First-principles data

At the PET-OMat-S+D3(BJ) (machine-learned potential) level, Ca₃YNP₂ [Immm, #71] (-0.75% uniaxial strain along [001]) shows a volume of 22 A^3/atom.
According to PET-OMat-S (machine-learned potential), Sr₂AgSn [P2₁/m, #11] has a volume of 34 A^3/atom.
At the TASK level, ZnAl₄As₄S [R3m, #160] (-3.6% biaxial strain in the (0001) plane, other dimensions held) shows a calculated band gap of 2.0 eV.
According to HSE06+D3, La₂Te₂S [R-3m, #166] (-1.5% biaxial strain in the (0001) plane) has an out-of-plane strain normal to (0001) of 1.161 %.